DFT results

Q: What does r2SCAN+rVV10 give for a C atom (bonded to 3 H and C; one of 2 alike) of intact adsorbed 3-hexyne on Mo(110)-(2×1)-O (θ = 1/2, 3-fold hollow sites) (coverage 0.89 per nm²) (remark: a bond of the surface opens)?
A: The C–H bond length is 1.09 Å, the C–C bond length is 1.53 Å and the height z (z = 0 at the top heavy atom of the adsorbate-free surface) is 2.7 Å.

Q: What does RPBE on rescaled r2SCAN geometries give for a free-standing (101̄0) slab, 1.12 nm thick, of MoP (P6̄m2, no. 187) (8 atomic layers, unlike faces with the top one P-terminated, with 9.7 F atoms/nm² adsorbed in an ordered layer on the top face, 300 K, current along [1-210]) (remark: not checked against measurements)?
A: The ballistic Landauer conductance per unit width at μ − EF = -0.2 eV is 8.65 G₀/nm, the ballistic Landauer conductance per unit width at μ − EF = -0.1 eV is 8.12 G₀/nm, the ballistic Landauer conductance per unit width at μ − EF = +0.1 eV is 8.07 G₀/nm and the ballistic Landauer conductance per unit width at μ − EF = +0.2 eV is 8.17 G₀/nm.

Task: estimate the RPBE//rev-vdW-DF2 result for the reaction acac* + CH3CH2OH* → Hacac* + CH3CH2O* on Co(0001) (Hacac: acetylacetone (enol), acac: acetylacetonate).
Answer: activation barrier with respect to the separately adsorbed reactants 0.52 eV

Q: What does r2SCAN+rVV10 give for Li/Nb co-substituted wurtzite GaN with cation-site fractions of 4.17% Li and 4.17% Nb (stress-free, one quasi-random Ga44Li2Nb2N48 cell, single domain)?
A: The clamped-ion piezoelectric constant e33 is -0.89 C/m2, the internal-strain term of e33 is 1.76 C/m2 and the clamped-ion elastic constant C33 is 444 GPa.

Q: What does ωB97M-V//ωB97X-D3(BJ) give for the formation of AlF₂ and SiH₃F from AlF₃ and SiH₃ via gas-phase abstraction (remark: this method missed its lab check on activation energies; the saddle lies below the separated products)?
A: The enthalpic barrier at 298 K from infinitely separated reactants along the doublet reaction path is 12.9 kJ mol⁻¹.

Q: What does ωB97M-V//ωB97X-D3(BJ) give for the gas-phase electron-impact dissociative ionization CuCl(PH₃) + e⁻ → Cl⁺ + Cu(PH₃) + 2e⁻ (remark: not checked against measurements)?
A: The thermochemical threshold Eth(0 K) is 18.00 eV.

Q: What does optB88-vdW//rev-vdW-DF2 give for the reaction Ru(acac)2(CO)2* → Ru(acac)(CO)2* + acac* on Ru(0001) precovered with 7.5 H per nm² (1.59 nm² cell, acac: acetylacetonate) (remark: the same calculation in rev-vdW-DF2 missed its lab check on clean surfaces' barriers; the saddle is mainly another motion than the bond's breaking)?
A: The barrier height from the adsorbed reactant to the transition state is 0.74 eV.

Task: estimate the HSE06 hybrid DFT result for a regular Si-Si bond near the nitrogen-incorporated SiO₂/Si(001) interface (1.2 Å into the Si from interface 1, total charge 0, reaction: Si-Si + H2S → Si-SH + H-Si) (remark: one path at one site in one model; not checked against measurements).
Answer: ETS − EIS 2.09 eV, energy of the transition state relative to the final state 1.07 eV and reaction energy 1.02 eV

Task: estimate the HSE06 on r2SCAN+rVV10 geometries result for a free-standing (001) film of 6 cation layers cut from tetragonal (P42/nmc) ZrO2 (indexed on a 3.6 × 3.6 × 5.2 Å cell, bare) (remark: this method missed its lab check; the k-mesh can miss a band edge).
Answer: ionisation potential from the bulk valence band maximum averaged over the two faces 8.86 eV

Task: estimate the ωB97M-V//ωB97X-D3(BJ) result for the reactant complex of the gas-phase ligand exchange In(CH3)3 + Al(CH3)2Cl → In(CH3)2Cl + Al(CH3)3 (singlet) (remark: not checked against measurements).
Answer: enthalpy at 298 K with respect to the infinitely separated reactants -62.4 kJ mol⁻¹

Task: estimate the PBE0-D3(BJ) on r2SCAN+rVV10 geometries result for the reaction Si-O + H2 → Si-H + H-O of one molecule with one Si-O bond in a-SiOCN (11 at.% H, Si₄₀O₄₀N₁₈C₁₀H₁₄ supercell) (at one 1.63 Å bond picked as typical, with the attacked Si bonded to 2 O, 1 N and 1 C, and the leaving O to 2 Si at an angle of 126° to the bond) (remark: the glass is a bond-switching model; the attacked bond doesn't fully break).
Answer: calculated gamma-point energy gap of the simulation cell at the TS geometry 6.34 eV and calculated Γ-point band gap of the product supercell 6.07 eV

Q: What does r2SCAN on HSE06 geometries give for Ca on In's site in bixbyite In2O3 (Ia-3) (charge 0, spin 1/2, on the In site with 6 O at a mean 2.18 Å, about C1 symmetry, nucleus: In with 6 O at 2.13 to 2.20 Å, 2.16 Å from the atom with the most spin) (remark: a lower, rearranged state exists; the isotropic part lacks core polarization)?
A: The Fermi contact hyperfine parameter a of ¹¹⁵In is -141 MHz and the axial hyperfine parameter b for indium-115 (with A∥ = a + 2b) is -3.24 MHz.